crystal & symmetry & case & method & result \\
\hline
calcium magnesium silicide & P4/nmm, tetragonal & - & AM05 & density of states within about 0.2 eV of the Fermi energy 0.121 states/eV per atom \\
Hf$_2$NbGa intermetallic & P4/mmm, tetragonal & - & DFT-HSE06 & density of states within about 0.2 eV of the Fermi energy 0.772 states/eV per atom; average Fermi velocity 4.373 10⁵ m/s \\
ZrZnInAl intermetallic & Pmmm, orthorhombic & - & DFT-HSE06 & density of states within about 0.2 eV of the Fermi energy 0.217 states/eV per atom; average Fermi velocity 9.492 10⁵ m/s \\
titanium(III) nitride & - & +1.5% biaxial strain in the (001) plane & DFT-HSE06 & density of states within about 0.2 eV of the Fermi energy 0.340 states/eV per atom; average Fermi velocity 8.840 10⁵ m/s \\
Rh$_3$NiGa$_2$ intermetallic & P$\bar{3}$m1, trigonal & +1.5% shear strain between [0001] and [11-20] & rVV10 & density of states within about 0.2 eV of the Fermi energy 0.832 states/eV per atom; spin polarization near the Fermi level -40.86 %; largest atomic spin magnetic moment 0.665 μ_B \\
TiCoAl & I4mm & -1.5% uniaxial strain along [001], other dimensions held & r2SCAN+rVV10 & density of states within about 0.2 eV of the Fermi energy 0.912 states/eV per atom; average Fermi velocity 2.206 10⁵ m/s; ħω_p (directional average) 3.384 eV; ħω_p,ab 3.287 eV; intraband plasma energy for polarisation parallel to the c axis 3.569 eV; orientationally averaged ρλ figure of merit 12.78 10⁻¹⁶ Ω m² \\
magnesium zinc tin selenide MgZn$_2$Sn$_2$Se$_5$ & R3m, rhombohedral & - & DFT-PBEsol & density of states within about 0.2 eV of the Fermi energy 0.108 states/eV per atom \\
TaMo$_5$ intermetallic & Cmmm, orthorhombic & +2% biaxial strain in the (001) plane & DFT-r2SCAN & density of states within about 0.2 eV of the Fermi energy 0.491 states/eV per atom; mean in-plane normal stress in the tension-positive convention 7.644 GPa \\